Calculated properties

MnFe2Co3 (space group Cmmm) | DFT (LDA) | net spin moment 1.89 Bohr magnetons per atom
Na2PdSe2 (space group Cmc21), (100) surface, 3.7 Å slab | DFT (r2SCAN) | ionisation energy 4.20 eV
Li2NbO3 (space group C2/m), (010) surface, 8.8 Å film | BEEF-vdW | ionisation energy 4.53 eV
ZrCu3 (space group C2/m), neutral Cu vacancy (site 2 of 3), 36-atom cell | MVS | electronic density of states near the Fermi level (within about 0.4 eV) 0.840 states/eV per atom
V2SeS (space group Pmc21) | vdW-DF-C09 (remark: doubtful: it includes the strain energy of another functional's geometry) | formation energy -0.91 eV per atom
Rb2Li2Zn2TeS3 (space group C2) | DFT (r2SCAN) | electron effective mass 0.26 m_0
WAs2 (space group C2/m), Te-on-As substitution (Te_As) (6-fold site), sublattice concentration 1/24 | LAK (remark: doubtful: it includes the strain energy of another functional's geometry) | energy of substitution 1.57 eV
pyrite-type IrS2 | hybrid DFT (HSE06) | electronic density of states near the Fermi level (within about 0.4 eV) 0.589 states/eV per atom
pyrochlore-type In2Si2O7, Cu-on-Si substitution (Cu_Si), sublattice concentration 1/8 | OFR2 | total magnetization of the cell 1 μ_B | highest spin moment of any atom 0.409 μ_B
Ti3Ni2Si4 (space group C2/m), (001) surface, 13.6 Å slab | r2SCAN+rVV10 | work function Φ 3.92 eV
Mg5NiO6 (space group C2/m), neutral O vacancy (site 2 of 2), 36-atom cell, from the pure elements | DFT (PBEsol) | formation enthalpy 5.80 eV
Hf2Zr2NbS10 (space group P-3m1), neutral Hf vacancy, 45-atom cell | r2SCAN+SOC (remark: doubtful: the cells may differ in a second way, such as a distortion that only some of them made, so their differences needn't come from the stated change) | electronic density of states near the Fermi level (within about 0.4 eV) 0.119 states/eV per atom
Ni3Au2In2 (space group R-3m), (0001) surface, 6.7 Å film | DFT (LDA) (remark: doubtful) | electronic density of states near the Fermi level (within about 0.2 eV) 0.570 states/eV per atom
ScVFe2 (space group P4/mmm), (110) surface, 6.2 Å slab | DFT (PBEsol) (remark: doubtful) | specific surface energy 2.29 J/m²
BaScSi (space group P4/nmm), (100) surface, 9.5 Å slab | DFT (r2SCAN) | specific surface energy 0.86 J/m²
CaIrO3-type MgGeO3, C-on-O substitution (C_O) (4-fold site), sublattice concentration 1/30 | DFT (LDA) (remark: doubtful: it includes the strain energy of another functional's geometry) | energy of substitution 9.29 eV